Q: What does PBEsol give for AuLiP$_{2}$ (C2/m, no. 12)?
A: The E$_{form}$ is -0.33 eV/atom.

Q: What does MS-PBEl give for BaPdSi3 (I4mm)?
A: The density of states within about 0.2 eV of the Fermi energy is 0.374 states/eV per atom.

Q: What does WC give for Zn$_{3}$HgTe$_{4}$ (Pmm2, no. 25)?
A: The E$_{form}$ is -0.22 eV/atom.

Task: estimate the PBEsol result for a neutral vacancy on the As sublattice in La$_{6}$As$_{2}$P$_{3}$S (C2/m, no. 12) (36-atom cell).
Answer: density of states within about 0.4 eV of the Fermi energy 0.363 states/eV per atom

Task: estimate the optB88-vdW result for a neutral vacancy on the Ga sublattice (site 1 of 3) in SnGa$_{4}$Pt$_{3}$Sr$_{2}$ (P$\bar{4}$m2, no. 115) (30-atom cell, from the pure elements) (remark: doubtful: it includes the strain energy of another functional's geometry).
Answer: E$_{form}$ 1.53 eV

Task: estimate the PBEsol result for the (110) surface of ErPd2In (Fm-3m) (4.7 Å film).
Answer: avg. NN distance r$_{NN}$ 2.755 angstrom, film thickness t from the outermost nuclear positions 2.885 angstrom and shortest interatomic distance 2.750 angstrom

Task: estimate the r²SCAN result for a neutral K vacancy (9-fold site) in K7NbAs4 (Pmn21) (24-atom cell).
Answer: total magnetic moment per cell 1 Bohr magnetons and largest local spin magnetic moment μ$_{spin}$ 0.187 Bohr magnetons

Task: estimate the PBEsol result for MnCrV$_{4}$ (P4/mmm, no. 123).
Answer: volume 12.1 A^3/atom

Task: estimate the PBEsol result for Al on the Pt site in cooperite (PtS) (1 in 16).
Answer: calculated highest occupied to lowest unoccupied eigenvalue gap 0.000 eV

Task: estimate the r²SCAN result for a neutral vacancy on the Cr sublattice (14-fold site) in RuCr$_{8}$ (I4/mmm, no. 139) (27-atom cell, Ru-rich).
Answer: E$_{form}$ 2.28 eV

Q: What does HSE06 give for Ag$_{3}$CaSr$_{2}$ (P$\bar{3}$m1, no. 164) (remark: doubtful: it includes the strain energy of another functional's geometry)?
A: The E$_{form}$ is -0.22 eV/atom.

Q: What does PBEsol give for KMnVF6 (P312)?
A: The E$_{form}$ is -2.65 eV/atom.

Q: What does r2SCAN+rVV10 give for Sn$_{2}$FeLiO$_{6}$(001) (C2/c, no. 15) (11.0 Å film) (remark: not the ground state; doubtful: the result may have an error that comes from the set-up or the analysis)?
A: The largest local spin magnetic moment μ$_{spin}$ is 3.991 Bohr magnetons.

Task: estimate the r²SCAN result for a neutral interstitial H atom in Pt$_{3}$Ti$_{4}$ (R$\bar{3}$, no. 148) (28-atom cell) (remark: doubtful: a reported test of magnetic order or of stability may not show what is said of it).
Answer: maximum host-atom displacement 0.656 angstrom

Q: What does HSE06 give for Ba on the Cs site in MoKCs$_{2}$F$_{6}$ (Fm$\bar{3}$m, no. 225) (1 in 6)?
A: The total magnetic moment per cell is 8 Bohr magnetons and the largest local spin magnetic moment μ$_{spin}$ is 1.984 Bohr magnetons.

Q: What does r²SCAN give for GaTi$_{3}$O$_{6}$ (R3, no. 146)?
A: The volume is 10.4 A^3/atom.